Calculated properties

* Ru2CoPt4Cu (P4/mmm), -1% biaxial strain in the (001) plane: r2SCAN-L net magnetic moment μ 0.55 Bohr magnetons per atom
* RuZrTaN<sub>2</sub> (#160): PBEsol+DMFT largest persistent d-electron local moment in the paramagnet 0.084 Bohr magnetons, instantaneous d-shell moment (maximum over sites) 1.505 Bohr magnetons, effective mass enhancement 1.047
* NdMgPO (#166): HSE06 hybrid DFT highest spin moment of any atom 2.823 Bohr magnetons
* RuNi<sub>2</sub>Al<sub>3</sub> (#164): PBEsol+DMFT calculated energy band gap 0.00 eV
* TaAu<sub>2</sub> (#191): r2SCAN meta-GGA volume 17.2 Å^3/atom
* Mn<sub>8</sub>Cr (#139): DFT (PBEsol) volume 10.6 Å^3/atom
* HfAsO4F (C2/m): r2SCAN meta-GGA (remark: doubtful) CBM effective mass 0.78 mₑ
* Ba<sub>2</sub>MnO<sub>3</sub> (#164): HSE06 hybrid DFT c lattice constant 8.950 Å, D<sub>calc</sub> 6.086 g/cm^3, avg. NN distance r<sub>NN</sub> 2.538 Å, minimum first-shell distance around O 2.398 Å, distance from oxygen to the furthest atom in its first coordination sphere 2.693 Å
* Cu2ZnSnS4 (I-4): r2SCAN0 calculated lowest direct band-gap energy E<sub>dir</sub> 2.354 eV
* ScNi<sub>4</sub>Zn (#216): r2SCAN meta-GGA a 6.686 Å, D<sub>calc</sub> 7.668 g/cm^3, avg. NN distance r<sub>NN</sub> 2.489 Å, minimum first-shell distance around Zn 2.770 Å, distance from zinc to the furthest atom in its first coordination sphere 2.895 Å
* Fe7Co3PdNi3 (P4mm), +1.8% shear strain between [001] and [100]: DFT (PBEsol) mean density of states in a window of roughly ±0.4 eV centred on E<sub>F</sub> 0.991 states/eV per atom, electron spin polarization in an energy window around E<sub>F</sub> -45.08 %, highest spin moment of any atom 2.768 Bohr magnetons, strain energy 1.437 meV/atom, shear stress σ<sub>s</sub> 2.214 GPa
* SrCo2GeP (Cm): r2SCAN meta-GGA net magnetic moment μ 0.15 Bohr magnetons per atom
* ZnZr<sub>3</sub>C<sub>2</sub> (#194): r2SCAN meta-GGA formation enthalpy -0.80 eV/atom
* CsLiTeBr<sub>4</sub>Cl<sub>2</sub> (#5), at 4 GPa: TASK calculated lowest direct band-gap energy E<sub>dir</sub> 3.184 eV
* LiYNiSn (#216): r2SCAN meta-GGA CBM effective mass 0.71 mₑ
* TlKIn<sub>2</sub>O<sub>2</sub> (#8): HSE06 hybrid DFT calculated energy band gap 0.00 eV
* Co<sub>2</sub>AuSn<sub>4</sub> (#166), at 10 GPa: r2SCAN meta-GGA ΔV/V -7.120 %
* Ta<sub>5</sub>Pd<sub>2</sub> (#139): PET-MAD-S 1.6 (machine-learned potential) volume 17.1 Å^3/atom
* ordered In<sub>0.6</sub>Ga<sub>0.4</sub>As (#123): HSE06 hybrid DFT (remark: doubtful: it includes the strain energy of another functional's geometry) formation enthalpy 0.06 eV/atom
* Cs<sub>2</sub>CuMnI<sub>5</sub>Cl (#42), spins up-up-down: HSEsol net magnetic moment μ 0.13 Bohr magnetons per atom
* Cs<sub>3</sub>NbO<sub>4</sub> (#121): DFT (PBEsol) calculated lowest direct band-gap energy E<sub>dir</sub> 3.357 eV
* Sr<sub>4</sub>N<sub>2</sub>HBr (#166): DFT (PBEsol) (remark: without LO-TO splitting) top zone-centre optical mode 742 cm^-1
* Pd<sub>3</sub>Au (#65): r2SCAN meta-GGA D<sub>calc</sub> 13.71 g/cm^3, avg. NN distance r<sub>NN</sub> 2.800 Å, a 5.603 Å, lattice parameter b 7.968 Å, c lattice constant 2.800 Å, mean distance between the palladium site and the 12 closest atoms 2.806 Å
* Rb<sub>2</sub>ZnF<sub>2</sub>I<sub>2</sub> (#139): DFT (PBEsol) lowest optical phonon frequency at Γ (imaginary shown as negative) -169.8 cm^-1